Relaxed structures from a DFT study of interstitial O near the interface of amorphous HfO2 on amorphous InGa3Zn2O8

They can include metastable forms and reference structures, such as a clean host or a free molecule. Learned potentials proposed many of the starting structures, and made any amorphous part.

A periodic cell (Ga30Hf40In10O161Zn20, charge -2), relaxed in r2SCAN:
261
Lattice="11 0 0 0 11 0 0 0 25.96" pbc="T T T"
O 6.309 8.363 0.005
Ga 0.896 4.825 0.175
O 0.646 1.317 0.372
Ga 1.821 9.343 0.554
O 4.296 10.985 0.663
O 4.525 5.736 0.758
O 0.533 8.05 0.819
O 10.29 5.823 0.934
O 3.461 8.452 0.915
Zn 4.778 1.886 0.986
In 9.739 2.449 1.086
O 7.702 9.957 1.313
Zn 7.292 0.854 1.704
O 1.841 5.505 1.667
O 7.185 5.859 1.708
Zn 7.082 7.97 1.79
In 9.786 9.81 1.82
O 1.041 10.36 1.936
Ga 1.402 1.297 2.122
O 6.227 2.627 2.138
Zn 5.706 4.578 2.096
Ga 4.505 9.782 2.1
O 3.16 2.029 2.175
Ga 0.511 6.765 2.256
O 9.027 7.776 2.349
O 0.586 3.039 2.368
O 9.339 0.867 2.467
In 3.47 6.774 2.468
O 8.902 3.733 2.562
Ga 8.886 5.625 2.552
Zn 2.634 3.843 2.701
O 5.236 8.094 2.867
O 5.769 0.073 2.979
O 1.702 7.862 3.147
O 4.224 4.915 3.385
O 3.34 10.179 3.481
Zn 7.547 2.882 3.643
O 10.586 5.805 3.552
Zn 4.054 1.025 3.721
Ga 1.494 9.675 3.725
Ga 0.141 4.071 3.871
O 1.154 0.778 4.05
O 10.276 9.664 3.977
O 8.17 6.067 4.314
In 10.061 0.815 4.513
O 1.874 4.285 4.545
In 9.04 7.975 4.507
Ga 6.742 10.701 4.481
Ga 5.441 7.928 4.728
O 7.094 8.934 4.69
O 7.992 1.052 4.929
O 3.457 6.928 4.867
O 10.215 2.988 5.03
O 6.541 3.637 5.049
O 3.656 2.033 5.248
Ga 3.426 5.08 5.166
Ga 7.198 5.221 5.593
O 1.568 9.337 5.572
O 5.902 6.501 5.746
O 5.832 0.304 5.952
In 1.86 1.333 5.997
Ga 2.724 8.059 6.105
Zn 5.011 2.99 6.182
O 4.532 8.747 6.311
O 9.693 7.958 6.475
O 10.785 0.395 6.559
Zn 10.975 9.382 6.693
Ga 7.42 1.206 6.785
Ga 10.384 3.462 6.804
O 4.02 4.614 6.847
Ga 4.686 10.443 7.074
O 10.508 5.225 7.227
O 1.022 2.741 7.287
O 7.923 5.21 7.309
O 2.967 0.066 7.35
Zn 5.581 7.262 7.442
O 6.265 2.422 7.529
O 9.058 2.388 7.593
Ga 9.067 6.662 7.636
O 1.968 7.506 7.678
O 8.292 10.81 7.726
Ga 9.875 0.705 8.247
O 7.347 7.722 8.233
Zn 0.88 5.926 8.254
O 5.718 10.465 8.567
O 0.323 9.902 8.654
In 7.617 3.651 8.818
Ga 4.147 4.719 8.836
Ga 7.384 9.52 8.831
O 4.478 6.765 8.926
Ga 2.139 10.406 8.873
Zn 1.769 2.667 8.978
O 3.747 2.88 9.056
Zn 5.416 1.571 9.152
O 10.15 6.938 9.216
Ga 2.772 7.469 9.421
O 5.954 4.758 9.473
O 2.303 5.537 9.543
O 3.402 9.252 9.538
O 7.202 1.894 9.848
O 1.93 0.817 9.98
Ga 10.638 8.748 9.996
O 9.933 1.127 10.09
O 8.881 9.452 10.084
In 6.33 6.725 10.163
O 6.354 8.94 10.484
O 8.756 4.273 10.565
O 1.268 7.913 10.555
O 1.22 3.209 10.721
Ga 9.535 5.952 10.748
Ga 4.776 9.963 10.672
O 4.761 0.774 10.773
Ga 8.259 1.14 11.043
Zn 0.497 0.431 11.165
In 3.299 2.141 11.211
O 8.154 7.019 11.172
O 3.705 4.218 11.373
Ga 1.923 4.917 11.418
O 10.942 5.266 11.694
Ga 7.893 8.98 11.662
O 10.984 9.621 11.826
In 10.413 3.088 11.947
O 5.28 6.649 11.945
O 7.643 10.859 12.207
Zn 7.742 4.149 12.437
O 4.348 9.43 12.373
O 8.463 2.27 12.532
Ga 4.84 5.013 12.526
Ga 1.073 8.083 12.488
O 2.125 6.473 12.701
O 0.151 1.286 12.859
O 2.865 1.254 13.043
O 1.655 4.001 13.129
Zn 5.618 8.177 13.145
O 6.029 3.781 13.156
O 7.51 8.44 13.349
O 10.568 7.402 13.387
Zn 10.314 10.384 13.466
Zn 3.301 10.412 13.575
O 8.791 5.257 13.652
Hf 0.19 5.476 13.848
O 2.078 8.695 14.033
Hf 7.38 0.87 14.116
Hf 1.571 2.326 14.139
O 10.54 3.526 14.224
Zn 8.695 7.192 14.216
O 4.208 5.289 14.272
Hf 3.152 6.977 14.599
O 8.857 10.738 14.703
O 5.638 1.839 14.944
O 4.935 7.915 14.936
O 0.289 10.473 15.111
Hf 5.201 3.794 15.211
O 1.66 5.75 15.251
O 6.216 10.459 15.264
O 8.458 2.135 15.355
O 3.099 2.973 15.5
Hf 8.901 4.18 15.513
O 3.152 10.675 15.488
O 6.932 4.879 15.673
O 10.151 5.809 15.7
O 0.791 1.777 15.95
Hf 9.985 0.828 16.076
O 8.058 7.766 16.054
Hf 1.551 9.402 16.15
Hf 4.77 0.52 16.306
Hf 6.271 8.668 16.335
O 2.749 7.65 16.564
O 0.045 8.014 16.793
Hf 0.722 6.081 17.02
O 0.148 3.949 17.068
Hf 1.96 2.917 17.242
O 5.237 3.917 17.229
O 10.031 10.344 17.505
O 8.524 4.28 17.553
O 5.529 7.141 17.566
O 4.891 9.742 17.605
O 6.127 1.14 17.706
Hf 9.171 8.379 17.696
Hf 6.819 5.475 17.771
O 3.572 1.661 17.857
O 9.595 1.784 17.876
O 7.463 9.525 17.94
O 2.17 9.997 17.935
O 2.276 4.825 18.016
Hf 3.716 8.053 18.379
O 1.119 1.681 18.726
O 8.245 6.756 18.653
Hf 10.086 3.603 18.776
Hf 5.324 2.714 18.869
O 10.803 5.724 18.875
O 1.742 7.49 19.038
Hf 10.196 0.39 19.23
Hf 2.732 0.391 19.349
Hf 6.577 10.892 19.265
O 6.187 4.613 19.492
O 10.147 8.354 19.544
O 3.923 6.399 19.646
O 7.012 2.005 19.866
Hf 1.839 5.586 19.89
O 4.711 0.875 20.017
O 3.47 9.372 20.048
O 8.476 10.74 20.123
O 8.885 4.468 20.183
O 0.838 10.677 20.228
O 0.782 3.875 20.291
O 4.181 3.382 20.436
Hf 9.474 6.427 20.383
O 9.895 2.041 20.457
Hf 0.944 8.679 20.509
O 6.227 9.703 20.951
Hf 4.787 5.27 21.146
O 2.419 1.51 21.174
Hf 7.682 3.242 21.27
O 0.419 6.723 21.284
O 8.105 7.629 21.328
Hf 0.618 2.274 21.465
O 2.712 5.559 21.73
Hf 8.174 9.573 21.817
Hf 4.441 8.996 21.851
Hf 4.251 1.956 22.008
O 6.663 4.858 22.014
O 5.34 7.129 22.015
O 10.302 9.4 21.962
O 2.339 8.392 22.103
O 9.149 5.622 22.438
O 6.258 2.113 22.515
O 4.287 10.91 22.533
O 4.263 3.927 22.902
Hf 7.27 6.626 22.933
O 8.726 2.764 22.951
Hf 1.678 6.729 23.047
O 0.504 3.432 23.102
O 0.456 0.9 23.221
O 7.222 8.674 23.488
O 8.708 10.725 23.497
Hf 10.706 10.125 23.747
Hf 9.695 4.331 23.847
O 3.201 1.67 24.028
O 0.396 8.18 23.976
O 4.292 8.877 24.025
Hf 7.13 2.184 24.397
O 3.134 6.322 24.403
O 0.346 5.757 24.491
O 5.819 5.928 24.486
Hf 1.294 2.142 24.644
Hf 3.954 10.818 24.556
O 6.099 0.282 24.697
O 8.508 6.562 24.71
Hf 4.168 4.452 24.768
O 1.939 10.276 24.954
O 8.064 3.912 25.058
Hf 7.521 9.924 25.135
O 5.449 2.983 25.402
Hf 10.228 7.324 25.373
Hf 4.656 7.419 25.368
O 10.705 3.474 25.518
O 2.357 3.792 25.466
O 9.626 9.383 25.509
Zn 7.249 5.467 25.811
O 8.234 1.275 25.89

A periodic cell (Ga30Hf40In10O161Zn20, charge +2), relaxed in r2SCAN:
261
Lattice="11 0 0 0 11 0 0 0 25.96" pbc="T T T"
O 6.316 8.372 0.009
Ga 0.87 4.838 0.211
O 0.621 1.315 0.369
Ga 1.816 9.341 0.554
O 4.516 5.732 0.728
O 4.281 10.982 0.654
O 0.57 8.009 0.807
O 3.46 8.453 0.908
Zn 4.754 1.884 0.995
O 10.27 5.822 0.957
In 9.719 2.436 1.094
O 7.676 9.952 1.343
Zn 7.264 0.848 1.735
O 1.835 5.493 1.698
O 7.178 5.865 1.714
Zn 7.08 7.96 1.797
In 9.779 9.812 1.841
O 1.024 10.349 1.931
Ga 1.388 1.287 2.123
O 6.211 2.613 2.146
Zn 5.71 4.57 2.093
Ga 4.497 9.771 2.094
O 3.145 2.018 2.178
Ga 0.511 6.762 2.282
O 9.027 7.779 2.335
O 0.571 3.025 2.379
O 9.316 0.856 2.47
Ga 8.891 5.597 2.542
In 3.465 6.762 2.466
O 8.873 3.714 2.555
Zn 2.632 3.83 2.709
O 5.227 8.074 2.858
O 5.763 0.057 2.99
O 1.704 7.855 3.164
O 4.239 4.895 3.381
O 3.336 10.164 3.475
Zn 7.542 2.858 3.644
O 10.583 5.789 3.567
Zn 4.041 1.008 3.708
Ga 1.496 9.665 3.728
Ga 0.161 4.059 3.891
O 10.287 9.638 3.992
O 1.158 0.754 4.054
O 8.164 6.04 4.301
In 10.069 0.796 4.502
In 9.042 7.946 4.498
Ga 6.733 10.65 4.482
O 1.895 4.25 4.572
Ga 5.439 7.879 4.713
O 7.088 8.884 4.696
O 8.005 0.98 4.938
O 3.458 6.893 4.872
O 10.216 2.962 5.029
O 6.596 3.543 5.125
Ga 3.46 5.045 5.169
O 3.677 1.963 5.275
Ga 7.196 5.183 5.564
O 1.605 9.341 5.59
O 5.877 6.433 5.721
O 5.863 0.243 5.992
In 1.882 1.253 6.007
Ga 2.731 8.03 6.101
Zn 5.044 2.9 6.186
O 4.548 8.693 6.336
O 9.698 7.914 6.473
O 10.788 0.338 6.551
Zn 10.989 9.329 6.661
Ga 7.453 1.127 6.768
Ga 10.408 3.393 6.799
O 4.066 4.533 6.851
Ga 4.705 10.384 7.098
O 1.032 2.666 7.302
O 10.482 5.15 7.27
O 7.888 5.19 7.304
O 3.005 0.033 7.401
Zn 5.6 7.221 7.412
O 6.292 2.321 7.594
O 9.064 2.316 7.595
Ga 9.083 6.609 7.615
O 1.986 7.454 7.683
O 8.287 10.77 7.807
Ga 9.924 0.617 8.224
Zn 0.897 5.879 8.209
O 7.351 7.641 8.252
O 5.73 10.394 8.622
In 7.66 3.606 8.712
O 0.342 9.867 8.659
Ga 4.173 4.667 8.789
Ga 7.41 9.423 8.845
O 4.506 6.656 8.901
Ga 2.161 10.36 8.9
Zn 1.735 2.642 9.008
O 3.754 2.848 9.115
Zn 5.465 1.493 9.159
O 10.13 6.903 9.218
Ga 2.794 7.398 9.415
O 2.303 5.48 9.539
O 5.976 4.617 9.62
O 3.414 9.18 9.57
O 1.951 0.791 9.998
Ga 10.674 8.702 9.987
O 9.911 1.03 10.069
O 7.149 2.019 10.103
O 8.905 9.351 10.128
In 6.322 6.647 10.157
O 8.763 4.175 10.527
O 6.393 8.833 10.495
O 1.283 7.861 10.575
Ga 4.831 9.882 10.639
O 1.079 3.169 10.727
Ga 9.505 5.883 10.692
O 4.836 0.705 10.776
Ga 8.293 0.894 10.996
Zn 0.503 0.476 11.182
In 3.358 2.08 11.159
O 8.121 6.889 11.262
Ga 1.797 4.848 11.353
O 3.516 4.141 11.544
Zn 7.116 3.396 11.633
O 10.938 5.336 11.67
Ga 7.922 8.81 11.685
O 0.047 9.64 11.847
O 5.167 6.658 11.891
In 10.253 3.117 11.963
O 7.668 10.662 12.216
O 4.471 9.394 12.382
O 8.349 2.061 12.506
Ga 4.751 5.037 12.506
Ga 1.086 8.085 12.474
O 2.062 6.398 12.784
O 2.908 1.091 12.916
O 0.059 1.327 12.893
O 5.863 3.677 13.017
Zn 5.642 8.071 13.166
O 1.361 3.814 13.271
O 10.528 7.43 13.384
O 7.54 8.324 13.436
Zn 10.31 10.389 13.456
Zn 3.389 10.306 13.573
O 9.794 4.104 13.808
Hf 0.231 5.549 13.824
O 2.085 8.679 14.034
Hf 7.399 0.815 14.071
Hf 1.655 2.08 14.066
O 7.447 5.727 14.06
O 4.246 5.311 14.295
Zn 8.835 7.301 14.497
Hf 3.12 6.948 14.649
O 8.85 10.655 14.725
O 5.68 1.774 14.878
O 4.889 7.913 14.951
Hf 5.073 3.661 15.11
O 7.276 4.889 15.076
O 0.337 10.607 15.102
O 8.504 2.093 15.305
O 1.624 5.703 15.323
O 6.179 10.419 15.251
O 3.152 2.903 15.435
O 3.066 10.82 15.418
O 10.044 5.915 15.57
O 0.566 2.055 15.785
Hf 9.251 3.967 15.795
Hf 9.944 0.786 16.079
Hf 1.549 9.454 16.134
O 7.962 7.71 16.235
Hf 4.761 0.5 16.295
Hf 6.192 8.693 16.379
O 2.639 7.66 16.581
O 10.941 8.121 16.753
O 5.514 4.012 17.022
O 10.979 4.092 17.007
Hf 0.662 6.237 17.041
Hf 1.875 3 17.174
O 8.346 4.407 17.509
O 4.762 9.755 17.509
O 5.421 7.187 17.611
O 9.95 10.413 17.557
O 6.059 1.179 17.7
O 3.532 1.831 17.831
O 9.566 1.932 17.83
Hf 9.089 8.487 17.812
O 2.118 10.113 17.884
O 2.167 4.838 18.005
Hf 6.787 5.669 17.968
O 7.365 9.602 17.988
Hf 3.617 8.1 18.42
O 1.066 1.79 18.599
Hf 5.295 2.811 18.809
O 8.165 6.879 18.799
Hf 10.063 3.702 18.895
O 10.715 5.783 18.854
O 1.637 7.548 19
Hf 10.148 0.523 19.236
Hf 6.556 0.014 19.343
Hf 2.694 0.502 19.326
O 6.028 4.766 19.489
O 10.107 8.41 19.585
O 3.799 6.456 19.678
O 6.957 2.129 19.841
Hf 1.777 5.659 19.916
O 4.673 0.935 19.974
O 3.392 9.447 20.028
O 8.754 4.541 20.128
O 0.793 10.78 20.17
O 8.463 10.845 20.16
O 0.691 3.939 20.29
O 4.19 3.418 20.427
O 9.857 2.151 20.469
Hf 9.453 6.48 20.463
Hf 0.902 8.776 20.553
O 6.215 9.781 20.984
O 2.366 1.623 21.124
Hf 4.707 5.312 21.213
Hf 7.651 3.281 21.349
O 0.399 6.775 21.278
O 8.11 7.687 21.38
Hf 0.57 2.335 21.55
O 2.635 5.561 21.747
Hf 4.399 9.046 21.858
Hf 8.171 9.63 21.861
Hf 4.213 2.013 22.019
O 6.616 4.891 22.007
O 5.315 7.179 22.003
O 10.327 9.473 21.969
O 2.309 8.422 22.098
O 9.112 5.594 22.399
O 6.234 2.144 22.508
O 4.219 10.96 22.508
O 4.232 3.971 22.91
Hf 7.242 6.656 22.95
O 8.703 2.801 22.998
O 0.48 3.5 23.137
Hf 1.643 6.755 23.087
O 0.444 0.947 23.219
O 7.252 8.692 23.525
O 8.719 10.755 23.527
Hf 10.721 10.158 23.793
Hf 9.634 4.4 23.932
O 3.17 1.707 24.019
O 0.344 8.191 23.974
O 4.292 8.915 24.006
Hf 7.093 2.182 24.427
O 3.124 6.36 24.394
O 0.326 5.783 24.521
O 5.814 5.96 24.473
Hf 3.924 10.852 24.552
O 6.066 0.29 24.667
Hf 1.27 2.186 24.671
O 8.539 6.456 24.681
Hf 4.143 4.478 24.81
O 1.903 10.273 24.94
O 8.033 3.882 25.137
Hf 7.511 9.966 25.168
O 5.413 2.987 25.406
Hf 10.204 7.347 25.409
Hf 4.648 7.455 25.363
O 10.681 3.486 25.538
O 2.336 3.819 25.487
O 9.62 9.396 25.542
Zn 7.205 5.467 25.822
O 8.185 1.226 25.9

A periodic cell (Ga30Hf40In10O161Zn20, charge +2), relaxed in r2SCAN:
261
Lattice="11 0 0 0 11 0 0 0 25.96" pbc="T T T"
O 6.305 8.382 0.013
Ga 0.862 4.839 0.218
O 0.617 1.312 0.359
Ga 1.817 9.338 0.55
O 4.508 5.734 0.729
O 4.27 10.981 0.656
O 0.606 7.976 0.776
O 3.461 8.456 0.914
Zn 4.757 1.882 0.995
O 10.263 5.815 0.952
In 9.715 2.435 1.085
O 7.685 9.954 1.349
Zn 7.267 0.852 1.732
O 1.831 5.491 1.705
O 7.183 5.874 1.712
Zn 7.089 7.969 1.803
In 9.777 9.831 1.844
O 1.017 10.342 1.922
Ga 1.39 1.285 2.114
O 6.212 2.612 2.142
Zn 5.725 4.571 2.103
Ga 4.497 9.765 2.094
O 3.146 2.015 2.173
Ga 0.504 6.769 2.278
O 9.075 7.787 2.315
O 0.58 3.025 2.366
O 9.328 0.868 2.473
O 8.88 3.712 2.546
Ga 8.9 5.591 2.526
In 3.458 6.761 2.473
Zn 2.644 3.828 2.706
O 5.226 8.069 2.857
O 5.759 0.05 2.984
O 1.695 7.857 3.167
O 4.248 4.895 3.379
O 3.333 10.158 3.471
Zn 7.555 2.846 3.627
O 10.588 5.785 3.564
Zn 4.044 1 3.696
Ga 1.495 9.664 3.73
Ga 0.181 4.062 3.877
O 1.173 0.75 4.047
O 10.308 9.65 4.001
O 8.169 6.06 4.271
In 10.088 0.81 4.5
In 9.074 7.946 4.477
Ga 6.751 10.64 4.458
O 1.91 4.247 4.572
Ga 5.458 7.875 4.703
O 7.111 8.876 4.674
O 8.021 0.971 4.928
O 3.458 6.885 4.872
O 10.239 2.97 5.021
O 6.605 3.558 5.089
Ga 3.475 5.039 5.169
O 3.694 1.947 5.269
Ga 7.212 5.191 5.527
O 1.631 9.34 5.601
O 5.884 6.426 5.708
O 5.888 0.218 5.979
In 1.914 1.215 6.006
Ga 2.755 8.024 6.109
Zn 5.071 2.888 6.151
O 4.577 8.677 6.335
O 9.739 7.904 6.449
O 10.824 0.339 6.549
Zn 0.003 9.336 6.654
Ga 7.469 1.087 6.755
Ga 10.472 3.393 6.785
O 4.099 4.518 6.849
Ga 4.745 10.364 7.1
O 1.086 2.655 7.291
O 10.533 5.136 7.305
O 7.925 5.207 7.26
O 3.048 0.015 7.408
Zn 5.656 7.228 7.399
O 6.328 2.318 7.548
O 9.122 2.309 7.563
Ga 9.134 6.609 7.599
O 2.058 7.429 7.709
O 8.335 10.761 7.802
Ga 9.958 0.629 8.22
Zn 0.945 5.887 8.25
O 7.398 7.643 8.247
In 7.722 3.595 8.61
O 0.389 9.854 8.65
O 5.782 10.387 8.61
Ga 4.23 4.652 8.777
O 4.579 6.615 8.893
Ga 7.456 9.423 8.856
Ga 2.208 10.324 8.9
Zn 1.777 2.646 8.996
Zn 5.498 1.479 9.132
O 3.791 2.859 9.133
O 10.209 6.92 9.189
Ga 2.868 7.383 9.44
O 2.379 5.468 9.595
O 3.481 9.165 9.584
O 6.071 4.579 9.678
O 1.976 0.765 9.981
O 7.217 2.002 10.01
Ga 10.722 8.71 9.988
O 9.947 1.041 10.07
O 8.954 9.342 10.133
In 6.376 6.654 10.151
O 8.887 4.161 10.413
O 6.446 8.843 10.505
Ga 9.578 5.882 10.642
O 1.34 7.868 10.578
O 1.16 3.136 10.746
Ga 4.882 9.889 10.679
O 4.897 0.715 10.786
Ga 8.315 0.91 10.989
In 3.359 2.015 11.137
Zn 0.528 0.477 11.178
O 8.176 6.853 11.202
Zn 7.185 3.477 11.373
Ga 1.86 4.803 11.386
O 3.599 4.047 11.658
O 10.995 5.329 11.65
Ga 7.979 8.79 11.697
O 0.096 9.649 11.846
In 10.263 3.121 11.935
O 5.16 6.735 11.858
O 7.745 10.676 12.217
O 4.52 9.419 12.415
O 8.277 2.135 12.464
Ga 4.645 5.191 12.527
Ga 1.154 8.093 12.461
O 2.144 6.373 12.779
O 2.887 1.082 12.919
O 0.034 1.34 12.887
O 6.199 4.103 12.963
Zn 5.713 8.113 13.197
O 1.365 3.806 13.29
O 10.612 7.449 13.369
O 7.621 8.255 13.408
Zn 10.293 10.401 13.432
Zn 3.411 10.311 13.587
O 7.05 5.096 13.678
O 9.778 4.131 13.761
Hf 0.238 5.547 13.802
Hf 7.407 0.843 14.045
O 2.119 8.676 14.038
Hf 1.639 2.059 14.078
O 4.255 5.29 14.328
Zn 8.991 7.546 14.558
Hf 3.127 6.975 14.685
O 8.835 10.665 14.724
O 5.656 1.874 14.815
O 7.063 4.664 15.032
O 4.914 7.897 14.962
O 0.308 10.586 15.09
O 6.157 10.468 15.239
O 8.523 2.098 15.282
Hf 4.987 3.688 15.291
O 1.608 5.726 15.318
O 3.038 10.851 15.422
O 3.096 2.901 15.488
O 10 5.945 15.516
Hf 9.107 4.037 15.703
O 0.581 2 15.812
Hf 9.928 0.797 16.087
Hf 1.53 9.467 16.147
O 7.982 7.783 16.223
Hf 4.745 0.51 16.29
Hf 6.189 8.718 16.383
O 2.642 7.691 16.586
O 10.915 8.118 16.746
O 10.877 4.075 16.955
Hf 0.582 6.206 17.014
Hf 1.808 2.986 17.203
O 5.369 4.052 17.15
O 8.237 4.447 17.445
O 4.734 9.778 17.48
O 5.423 7.222 17.628
O 9.954 10.419 17.569
O 6.008 1.207 17.707
O 9.504 1.918 17.848
Hf 9.075 8.521 17.834
O 3.473 1.842 17.871
O 2.087 10.131 17.894
O 2.083 4.85 17.983
O 7.342 9.635 17.993
Hf 6.747 5.693 18.059
Hf 3.595 8.11 18.435
O 0.999 1.794 18.634
O 10.66 5.793 18.83
O 8.127 6.918 18.814
Hf 5.239 2.804 18.88
Hf 10.005 3.705 18.867
O 1.619 7.569 19.018
Hf 10.124 0.536 19.253
Hf 6.539 0.034 19.362
Hf 2.666 0.505 19.35
O 6.001 4.754 19.566
O 10.086 8.414 19.599
O 3.775 6.443 19.665
O 6.932 2.131 19.861
Hf 1.745 5.675 19.909
O 4.649 0.945 19.997
O 3.396 9.462 20.026
O 8.689 4.556 20.081
O 0.773 10.781 20.185
O 8.443 10.849 20.173
O 0.636 3.959 20.267
O 9.813 2.173 20.477
O 4.126 3.427 20.463
Hf 9.431 6.478 20.466
Hf 0.872 8.781 20.572
O 6.199 9.791 20.99
O 2.336 1.631 21.138
Hf 4.674 5.316 21.246
O 0.372 6.774 21.277
Hf 7.633 3.299 21.364
O 8.101 7.687 21.392
Hf 0.539 2.36 21.542
O 2.602 5.564 21.741
Hf 4.384 9.054 21.867
Hf 8.155 9.633 21.877
O 6.588 4.893 22.046
O 5.295 7.186 22.002
O 10.307 9.478 21.976
Hf 4.182 2.023 22.055
O 2.297 8.422 22.094
O 9.087 5.561 22.373
O 6.209 2.159 22.513
O 4.2 10.966 22.515
O 4.205 3.986 22.933
O 8.682 2.805 23.008
Hf 7.228 6.658 22.957
O 0.465 3.516 23.13
Hf 1.629 6.755 23.096
O 0.423 0.96 23.216
O 7.242 8.694 23.535
O 8.709 10.758 23.535
Hf 10.711 10.167 23.799
Hf 9.616 4.411 23.941
O 3.158 1.71 24.026
O 0.324 8.193 23.965
O 4.282 8.919 24.008
Hf 7.085 2.185 24.432
O 3.115 6.369 24.393
O 0.314 5.785 24.522
O 5.807 5.972 24.481
Hf 3.913 10.853 24.561
O 6.056 0.293 24.672
Hf 1.254 2.194 24.664
O 8.545 6.441 24.664
Hf 4.132 4.489 24.837
O 1.894 10.269 24.934
O 8.025 3.882 25.152
Hf 7.504 9.975 25.185
O 5.403 2.991 25.408
Hf 10.198 7.355 25.414
Hf 4.646 7.465 25.371
O 10.675 3.486 25.531
O 2.324 3.823 25.491
O 9.623 9.4 25.546
Zn 7.197 5.472 25.822
O 8.186 1.226 25.891
